DFT results

With LAK on r2SCAN geometries, we obtain for an O atom (neighbours Zn at 1.92 Å (which has 3 O), Zn at 1.94 Å (4 O), Zn at 1.97 Å (4 O), Zn at 2.04 Å (5 O); 2.49 Å from the defect) at interstitial H (charge 0; as H on metal; nearest metals Zn at 1.8 Å, Zn at 1.8 Å, Zn at 2.6 Å, Zn at 2.7 Å and Zn at 3.1 Å) in amorphous Ga-Zn mixed oxide with a molar Ga-to-Zn ratio of 1:5 (remark: a learned potential made the glass; the structure isn't a minimum in HSE06; this form is never the stable one in HSE06) an isotropic component of the ¹⁷O hyperfine tensor of -21.3 MHz, a ¹⁷O hyperfine principal value (smallest in magnitude) of 3.4 MHz, an intermediate-magnitude ¹⁷O A-tensor principal component of 3.7 MHz and a largest-magnitude principal value of the ¹⁷O hyperfine tensor of -71.0 MHz. With ωB97M-V//ωB97X-D3(BJ), we obtain for the gas-phase SiH2Cl2 + AlI3 ligand-exchange product complex before dissociation into SiH2ClI and AlClI2 (spin singlet) (remark: not checked against measurements) an enthalpy relative to the separated reactants at 298 K of -34.3 kJ/mol. Calculations on a substrate-free Hf0.5Zr0.5O2 film with a thickness of 8 cation layers, cut parallel to the (011) plane of the polar Pca21 crystal (polar along c, Hf and Zr ordered in alternate layers, after adsorption of 4 H2O on each face of the 37 Å² cell) with one-shot HSE06 on r2SCAN+rVV10 orbitals and geometries (remark: not checked against measurements; includes the effect of the field from its faces' net charge) yield a surface excess energy per unit area relative to the parent crystal and gaseous H2O at 0 K, averaged over both sides of -0.207 J/m2 and an excess energy over the bulk monoclinic (P21/c) polymorph and free H2O molecules at 0 K of 5.7 meV per cation. With LAK on r2SCAN geometries, we obtain for heavily As-doped Si3Ge (P-4m2) with 2.08% substitution on the Si sublattice (7.5×10²⁰ cm⁻³) (ordered alloy, periodic array of neutral dopants, site beside 2 Si and 2 Ge, at the undoped r2SCAN lattice, site symmetry mm2, no spin-orbit coupling) (remark: the same calculation in HSE06 missed its lab check; another form is close in energy, and other methods may prefer it) a calculated bandgap shift upon doping, measured between the host-like band edges of 0.011 eV. With PBE0-D3(BJ)//ωB97X-D3(BJ), we obtain for gaseous IrS⁻ (triplet, anion of: iridium monosulfide) (remark: the singlet is spin-contaminated, so the true gap is probably about twice this) a ΔE_elec(singlet − triplet) of 0.24 eV. With scalar-relativistic MP2, we obtain for a pair of neutral Ti and Te atoms in vacuum (lowest electronic state found, head-on collision, vs. center-of-mass energy) (remark: not checked against measurements) a turning-point distance for a collision energy of 1 eV of 1.900 Å, a turning-point distance for a collision energy of 3 eV of 1.825 Å, a turning-point distance for a collision energy of 10 eV of 1.658 Å, a turning-point distance for a collision energy of 100 eV of 1.137 Å, a turning-point distance for a collision energy of 300 eV of 0.862 Å and a turning-point distance for a collision energy of 1000 eV of 0.611 Å. With PBE0-D3(BJ)//ωB97X-D3(BJ), we obtain for an intermediate of the gas-phase silylation Ir(acac)(CO)2 + SiHCl3 → Ir(SiCl3)(CO)2 + Hacac (singlet, whose only reacting bonds are the old Ir-O and the new Ir-Si; Hacac: acetylacetone (enol), acac: acetylacetonate) (remark: not checked against measurements) an enthalpy relative to the separated reactants at 298 K of -54.6 kJ/mol. With RPBE//rev-vdW-DF2, we obtain for *Rh(CH2CHCH2)3 → *Rh(CH2CHCH2)2(CH2CHCH) + *H on CH2CHCH2*-precovered Rh(111), 3.2 CH2CHCH2* nm⁻² (1.57 nm² surface supercell) (remark: it binds differently on the clean surface) a difference in gas-referenced transition-state energy between the covered and clean surfaces (covered − clean) of 2.16 eV. With rev-vdW-DF2//r2SCAN+rVV10, we obtain for the reaction CH3(g) + H* → CH4(g) (abstraction by a radical) at a surface P atom on H-covered GaP(001)-2×2 (one H on each dimer, 1.18 nm² cell) (remark: not checked against measurements) an adsorption energy before reaction (negative if bound) of -0.14 eV, a reaction energy with both reactants and products at infinite separation of -1.44 eV, an energy change from separated reactants to products still adsorbed on the surface of -1.59 eV and a product desorption energy of 0.15 eV. With r2SCAN+rVV10, we obtain for the reaction Si-O + NH3 → Si-NH2 + H-O of one molecule with one Si-O bond in amorphous SiO2 with one OH group per six Si atoms (Si36O75H6 model) (at one typical 1.61 Å bond of the attacked SiO4 unit, leaving O shared by 2 Si with a bond angle of 134°, transition-state values) (remark: the glass is a bond-switching model) a q_Bader(attacked Si) of 3.23 e, a QTAIM charge of the leaving O atom of -1.55 e, a QTAIM charge of the molecule's N atom of -1.53 e and an atoms-in-molecules (AIM) net charge of the transferred hydrogen of 0.55 e. With PBEsol ΔSCF on r2SCAN geometries, we obtain for a complex of an In-site vacancy and a H interstitial defect in InGaZnO4 (P2/m) (Ga and Zn ordered in rows, charge -2, on the In site with 6 O at 2.15 to 2.21 Å, atom: O with 1 H at 0.98 Å, 1 Zn at 2.03 Å and 2 In at 2.23 Å, 1.0 Å from the defect) (remark: such values missed their lab check) an O 1s XPS chemical shift vs. the equivalent site in the defect-free crystal of 1.06 eV and an O 1s BE shift referenced to the mean over O sites in the pristine host of 0.83 eV. With transition-state theory on ωB97M-V//r2SCAN+rVV10, we obtain for the reaction O-H* + Hf(OiPr)4 → O-Hf(OiPr)3* + iPrOH (Hf(OiPr)4 = tetraisopropoxohafnium) on methylated a-SiO2 slab modeling SiOCH, bearing 2.8 Si-CH3 groups and 1.4 OH groups per nm² (cell footprint 1.45 nm², gas pressure set to 10 Pa) (remark: not checked against measurements; one patch of a glass that a learned potential made; the slab may have a lower form) an Arrhenius activation energy of the gaseous product's desorption step, 250 °C of 0.93 eV and a base-10 logarithm of the product desorption rate constant in s⁻¹ at 250 °C of 8.7. With r2SCAN+rVV10, we obtain for a neutral P atom on N's site in clean AlN(11-20) surface (1.07 nm² surface cell) (remark: its k-points omit Γ, so the gap may be too wide) a highest occupied level of the slab (with P in the top atomic layer, relative to vacuum) of -6.13 eV, a lowest unoccupied level of the slab (with P in the top atomic layer, relative to vacuum) of -2.27 eV, a highest occupied level of the slab (with P in the second atomic layer, relative to vacuum) of -5.50 eV and a lowest unoccupied level of the slab (with P in the second atomic layer, relative to vacuum) of -2.14 eV. With CCSD(T)//ωB97X-D3(BJ), we obtain for the gas-phase dissociation SnMe2F2 → SnMeF2 + CH3 (remark: not checked against measurements) a bond dissociation energy D_0 of 3.00 eV. With rev-vdW-DF2//r2SCAN+rVV10, we obtain for the etch step *Ga + *AsH + HF(g) + HF(g) → *Ga-F + *AsH-H + HF(g) (HF splitting its H-F bond over Ga and AsH, with a second HF as the proton's relay) on GaAs(110), with one OH on each top Ga and one H on each top As (surface unit cell of 1.35 nm²) (remark: not checked against measurements; a better way to the gas may need less; the surface is metastable, as it has a lower form) an E_des of the gaseous product of 0.45 eV. With PBEsol on rescaled r2SCAN geometries, we obtain for the bound F–vacancy pair, with the vacancy on the Ti site, in TiAl3 (I4/mmm) (fluorine with 3 Al in its first coordination shell) (remark: not checked against measurements) a binding energy of interstitial fluorine to the vacancy excluding ZPE (positive for attraction) of 1.63 eV and an energy released when the vacancy captures an interstitial F atom (positive if exothermic, with r²SCAN zero-point correction) of 1.65 eV. Calculations on one Ru atom on free-standing pristine monolayer 1H-MoSe2 (at the transition state for passing through) with r2SCAN+rVV10 yield a deformation energy, E_def, of the 2D sheet of 4.32 eV. Calculations on the gas-phase dissociative electron attachment e⁻ + B(vinyl)3 → B(vinyl)2⁻ + C2H3 with PBE0-D3(BJ)//ωB97X-D3(BJ) (remark: not checked against measurements) yield a thermochemical threshold at 0 K of 3.76 eV. With ωB97M-V//ωB97X-D3(BJ), we obtain for the product complex of the gas-phase reaction Hf(CH3)2Cp2 + SiCl(OSiH3)3 → Hf(CH3)Cp2Cl + Si(CH3)(OSiH3)3 (singlet; second reactant: a molecular model of a chloride; surface modeled: silica) (remark: not checked against measurements) an enthalpy relative to the separated reactants at 298 K of -143.5 kJ/mol. Calculations on Si-substituted rutile TiO2 (1 Si_Ti per 16-f.u. cell) (stress-free, space group Fmmm, the ideal rutile cell's axes a ≤ b) with PBEsol on r2SCAN+rVV10 geometries (remark: not checked against measurements) yield an average titanium Born charge along a of 6.06 e, an average Born dynamical charge of Ti along b of 6.06 e, an average dynamical effective charge of titanium in the c direction of 7.46 e, an average silicon Born charge along a of 5.20 e, an average Born dynamical charge of Si along b of 5.20 e and an average dynamical effective charge of silicon in the c direction of 4.96 e. Calculations on the reaction H2 → H* + H* on W native oxide, modeled as a-WO3 with 4.1 OH/nm² (cell footprint 1.46 nm², gas pressure set to 10 Pa) with transition-state theory on optB88-vdW//r2SCAN+rVV10 (remark: r2SCAN+rVV10 missed its lab check on barriers; one patch of a glass that a learned potential made; with estimated vibrations) yield a log10[k(250 °C)/s⁻¹] for the adsorbed precursor state reacting of -4.9. With r2SCAN ΔSCF on r2SCAN+rVV10 geometries, we obtain for a C atom (bonded to 2 H and 2 C; C-C 1.52 Å) of gaseous butylphosphonic acid (BuPO3H2) (isolated molecule) a C 1s binding energy (referenced to the vacuum level, calibrated to one measured line) of 290.71 eV, a C 1s binding energy shift relative to C bonded to 4 H in gas-phase CH4 of -0.13 eV, a C 1s binding-energy shift excluding final-state relaxation, relative to C coordinated to 4 H in gaseous CH4 of 0.68 eV and a C 1s BE shift due to final-state effects, referenced to C with 4 bonded H neighbors in CH4 vapor of -0.81 eV. Calculations on a pair of neutral H and Ti atoms in vacuum (lowest electronic state found, head-on collision, vs. center-of-mass energy) with scalar-relativistic PBE0 (remark: not checked against measurements) yield a turning-point distance for a collision energy of 1000 eV of 0.1412 Å and a turning-point distance for a collision energy of 3000 eV of 0.0678 Å. Calculations on an O atom (neighbours Zn at 2.04 Å (which has 5 O), In at 2.08 Å (5 O), In at 2.14 Å (6 O), Zn at 2.22 Å (5 O)) in amorphous In-Zn mixed oxide with a molar In-to-Zn ratio of 2:1 (defect-free, melt-quenched sample 1) with HSE06 ΔSCF on r2SCAN geometries (remark: not checked against measurements; a learned potential made the glass) yield an O 1s XPS binding energy shift vs. the mean over O atoms in the defect-free film of -0.50 eV. With r2SCAN, we obtain for an O atom (bonded to 3 Ga; 2.20 Å from the defect) at interstitial H (charge -1; as a hydroxyl; nearest metals In at 2.7 Å, In at 2.7 Å, Ga at 2.9 Å, In at 3.0 Å and In at 3.0 Å) in amorphous In-Ga mixed oxide with a molar In-to-Ga ratio of 1:1 (remark: such values missed their lab check; a learned potential made the glass; metals trap two of the electrons, and in HSE06 such forms are almost never as stable as charge +1) a ¹⁷O quadrupolar coupling constant C_Q of 4.26 MHz and a quadrupolar asymmetry parameter η_Q of 0.22. With ωB97X-D3(BJ), we obtain for gaseous In(MeCp)Me2⁺ (doublet, cation of: dimethyl(methylcyclopentadienyl)indium) an energy of zero-point vibrations of 4.967 eV. Calculations on the reaction C2H5O* + H2O → EtOH + OH* at a full inhibitor layer of ethanol (bound by EtOH → C2H5O* + ½ H2; 6.7 per nm²) on W (110), bare (cell footprint 1.48 nm², gas pressure set to 10 Pa) with transition-state theory on rev-vdW-DF2//r2SCAN+rVV10 (remark: r2SCAN+rVV10 missed its lab check on layers' densities and losses; includes a rearrangement of the surface) yield a log10[k(250 °C)/s⁻¹] for the adsorbed precursor state reacting of 13.0. With PBEsol on HSE06 geometries, we obtain for the mean line of the regular Si atoms inside the amorphous Si3N4 in a stack of Si3N4 on polar-face Al0.25Ga0.75N (remark: one small model of the interface; the frozen core made Si's shifts 12% too large in test molecules) a σ(ΔE_B) over atoms for Si 2p (initial state) of 0.46 eV. Calculations on a C atom (bonded to 3 H and C) of gaseous (1,5-cyclooctadiene)(ethylcyclopentadienyl)iridium (Ir(EtCp)(cod)) (one molecule in free space) with r2SCAN ΔSCF on r2SCAN+rVV10 geometries (remark: its lab check passed, but lacked some of these elements) yield a C 1s binding energy (referenced to the vacuum level, calibrated to one measured line) of 290.36 eV, a C 1s binding energy shift relative to C bonded to 4 H in gas-phase CH4 of -0.48 eV, a C 1s binding-energy shift excluding final-state relaxation, relative to C coordinated to 4 H in gaseous CH4 of 0.34 eV and a C 1s BE shift due to final-state effects, referenced to C with 4 bonded H neighbors in CH4 vapor of -0.82 eV. Calculations on the NH adsorbate on Ru(10-11) with r2SCAN+rVV10//rev-vdW-DF2 (remark: the same calculation in rev-vdW-DF2 missed its lab check) yield a formation energy w.r.t. NH3(g) + H2(g) of -1.03 eV. With rev-vdW-DF2, we obtain for a SiCl2 surface species on NiSi(010) with Ni and Si in the outermost layer (axis lengths b < a < c) (remark: this method missed its lab check) a ΔE_ads (negative for stable adsorption) of -2.65 eV and a formation energy referenced to gas-phase HCl, SiH4 and H2 of -2.85 eV. Calculations on the reaction Si-O + HCl → Si-Cl + H-O of one molecule with one Si-O bond in CH2-bridged OSG (SiCOH) with CH2 at 25% of the bridging sites (modeled as Si32C16O48H32) (for one reaction site picked to give a low-energy product, where O joining 2 Si at 148° is displaced from Si bonded to 3 O and 1 C, breaking a 1.63 Å bond) with r2SCAN+rVV10 (remark: this method missed its lab check on reaction energies; the glass is a bond-switching model) yield an energy of reaction from the separated gas molecule and glass, negative when energetically favored of 0.07 eV.